## non-crystalline In–Ga–Zn oxide with [In]:[Ga]:[Zn] = 1:3:2, metal with a share of the trapped electrons at interstitial H (charge -1; with two electrons trapped on metals)
r2SCAN ΔSCF results
remark: not checked against measurements; a learned potential made the glass; some sites may ionize in a larger cell; some sites include a lasting rearrangement of the glass; most sites are probably less stable than at charge +1
site-to-site variation (1σ) in the In 3d core-level shift across the 27 sites where the atom in question is In: 0.30 eV